Benchmark for L21 MnPd2In

Lattice constant a
- calculated, r2SCAN: 6.376 Å
- calculated, PBEsol: 6.308 Å
- lab: 6.373 Å (L2_1)